Calculated properties

trigonal Tl2PbSe2 (No. 164); HSE; calculated least direct gap: 0.60 eV
trigonal KAg3S2 (No. 164); HSE; calculated least direct gap: 2.97 eV
Ba2SrBiP (P-6m2); r2SCANh; calculated least direct gap: 1.34 eV; density: 5.04 g/cm³
tetragonal CsBr2F (No. 123); HSE; calculated least direct gap: 3.05 eV
tetragonal NaMg4(AsO4)3 (No. 122); r²SCAN; calculated least direct gap: 4.48 eV
xenotime terbium(III) phosphate; HSE (remark: 4f levels left out); calculated least direct gap: 8.23 eV
trigonal strontium iodate (Sr(IO3)2) (No. 147); HSE; calculated least direct gap: 5.69 eV
tetragonal K2ZnSb4 (No. 122); GGA-PBE; calculated least direct gap: 0.82 eV
InCrO3 (Pnma); r2SCAN+U; calculated least direct gap: 2.18 eV
rhombohedral Li2Sn2S3 (No. 166); HSE; calculated least direct gap: 0.99 eV; density: 3.92 g/cm³; energy above competing phases: 89 meV/atom
β-selenious anhydride (No. 26); HSE; calculated least direct gap: 5.45 eV
rhombohedral Tl2Ca2O3 (No. 166); HSE; calculated least direct gap: 2.65 eV; density: 7.00 g/cm³; energy above competing phases: 2 meV/atom